compound; space group; system; functional; remark; result
Zn6SSe3Te2; P3m1; at 3 GPa; optB88-vdW; -; cell volume per atom 23.5 Å3/atom
Sn3PtSe8; P-3m1, #164; -; r2SCAN+rVV10; -; calculated band gap Eg 0.19 eV
Mg2LuTaO6; P4/mmm; -; HSE03; -; calculated min. direct gap 1.589 eV
Zr2TiN3; P21/m, #11; +1% biaxial strain in the (010) plane; r2SCAN meta-GGA; -; electronic density of states near the Fermi level (within about 0.4 eV) 0.360 states/eV per atom
SnMgO2; P4mm, #99; at 8 GPa; PBE+D3(BJ); -; (V − V0)/V0 -18.50 %
Fe5Co3; C2/m, #12; -2.4% biaxial strain in the (001) plane; GGA-PBEsol; -; cell volume per atom 10.6 Å3/atom
Co3PdFe2; P3m1, #156; -; GGA-PBE; -; "electronic density of states near the Fermi level (within about 0.2 eV) 0.997 states/eV per atom; spin polarization ratio near the Fermi energy -66.40 %; maximum local spin moment 2.631 μ_B"
Sr2RuNbO6; P4/mmm, #123; -; LAK; -; net magnetization 0.10 μ_B/atom
ordered Mg0.4Zn0.6O; R3m, #160; -1.5% biaxial strain in the (11-20) plane; GGA-PBEsol; -; CBM effective mass 0.23 m₀
Na2Zn; I4/mcm, #140; -; MACE-MPA-0 (machine-learned potential); doubtful: it relaxed to a cell whose proportions differ from the given one's by over 8%; "GH 7.33 GPa; modulus of elasticity (Hill average) 18.72 GPa; single-crystal elastic constant C11 19.23 GPa; single-crystal elastic constant C12 12.01 GPa; single-crystal elastic constant C13 8.93 GPa; single-crystal elastic constant C33 27.98 GPa"
MoSTe; P3m1, #156; +1.5% biaxial strain in the (0001) plane, other dimensions held; PBE+rVV10L; -; electronic density of states near the Fermi level (within about 0.4 eV) 0.122 states/eV per atom
W5Ta; Cmmm, #65; -; r2SCAN meta-GGA; -; electronic density of states near the Fermi level (within about 0.2 eV) 0.366 states/eV per atom